Calculated properties

## VMnAl [I4mm]
DFT-r2SCAN results
cell volume per atom: 13 Å3/atom

## FrLiCdTeSe [C2221]
DFT-PBEsol results
cell volume per atom: 31 Å3/atom

## Bi1 In3 O12 Sb4 [P1]
DFT-PBEsol results
electron effective mass: 1.08 m_0

## lithium hafnium chloride (Li₂HfCl₆) [R-3], -2% axial strain in the [11-20] direction
PET-OMat-S+D3(BJ) (machine-learned potential) results
strain energy per atom: 1.261 meV per atom
uniaxial tensile stress (negative in compression): -0.923 GPa

## B4 Ta1 W3 [Pmm2]
WC results
mean density of states in a window of roughly ±0.2 eV centred on E_F: 0.351 states/eV per atom

## Cs1 Lu1 O2 [P6₃/mmc], cell parameters taken from RbLuO₂
DFT-HSE06 results
calculated VBM–CBM gap: 4.0 eV

## Si3 Sn1 [R3m]
WC results
calculated smallest valence-to-conduction band gap at the same k-point: 0.362 eV

## Bi1 La3 O12 Sc4 [P1], -2% biaxial strain parallel to (001)
DFT-r2SCAN results
cell volume per atom: 13 Å3/atom

## Ni6 P4 Ti1 [P-6m2]
DFT-PBEsol results
calculated VBM–CBM gap: 0.0 eV

## zinc silicon nitride (ZnSiN₂) [R3m], 9 GPa
DFT-r2SCAN results
directionally averaged lattice thermal conductivity κ_L at room temperature: 74.70 W/m-K
lattice thermal conductivity κ_⊥ (normal to c) at room temperature: 83.85 W/m-K
lattice contribution to the c-axis thermal conductivity at room temperature: 56.40 W/m-K
lattice thermal conductivity (κ_xx + κ_yy + κ_zz)/3 at room temperature with one isotope per element: 89.70 W/m-K

## Mo2 N3 Zr1 [P-6m2]
DFT-PBEsol results
cell volume per atom: 10 Å3/atom

## Hg1 W8 [I4/mmm], +3.6% axial strain in the [001] direction
CHGNet 0.3.0 (machine-learned potential) results
strain energy per atom: 6.710 meV per atom
uniaxial tensile stress (negative in compression): 3.689 GPa

## Bi1 I6 In1 Rb2 [R-3], -1.2% biaxial strain parallel to (11-20)
DFT-PBEsol results
remark: doubtful
⟨ε_∞⟩: 7.382
static refractive index n(0) averaged over directions: 2.717

## CaMgAl [Imma]
DFT-HSE06 results
formation energy from the elements: -0.2 eV atom⁻¹

## Pt4 Ta1 [I4/m]
DFT-HSE06 results
cell volume per atom: 15 Å3/atom

## Cl3 H4 N1 Sn1 [R3]
DFT-HSE06 results
formation energy from the elements: -0.8 eV atom⁻¹

## SrCu2SiS4 [I-42m]
r2SCAN+D3(BJ)-ATM results
cell volume per atom: 19 Å3/atom

## Br3 Cs1 In1 [Imm2]
SG4 results
electron effective mass: 1.21 m_0

## BaAg2SiS3Se [P1]
HISS results
remark: doubtful
lowest zone-center optical phonon frequency (negative if imaginary): 27.49 1/cm

## Ag2NiSnS4 [Fmm2]
DFT-HSE06 results
maximum spin magnetic moment on a single atom: 1.617 Bohr magnetons

## Cd1 Hg1 Te3 Zn1 [Pmm2]
PET-OMat-S (machine-learned potential) results
arithmetic mean of the Voigt and Reuss shear moduli: 15.54 GPa
polycrystalline Young's modulus (Hill): 40.79 GPa
polycrystalline Poisson's ratio ν (Hill average): 0.312
longitudinal wave speed c_L in a polycrystal: 3.035 km s⁻¹
polycrystalline transverse sound velocity: 1.587 km s⁻¹
Debye temperature derived from elastic moduli: 162.9 K

## N1 Nb1 Ta1 [P4/nmm]
rev-vdW-DF2 results
cell volume per atom: 13 Å3/atom

## Mg1 O4 Zn3 [Cmmm], uniaxially strained by -3.6% along [100], zero transverse strain
DFT-PBEsol results
strain energy per atom: 13.78 meV per atom
uniaxial tensile stress (negative in compression): -11.88 GPa

## Ag2 Ca1 S3 Se1 Si1 [P1]
DFT-HSE06 results
calculated VBM–CBM gap: 1.6 eV